Calculated properties

HISS run on an O vacancy near the interface of SiO2 on Si3N4, 0.2 Å into the amorphous Si3N4 from interface 1, at a site bonded to 2 Si (remark: one site in one model; shallow levels aren't counted; the carrier is trapped on other atoms nearby; the defect moves or rebonds away from this site) finished: stable charge state q at E_F = E_V (amorphous Si3N4) = 2 e, q(E_F = E_CBM), a-Si3N4 = -1 e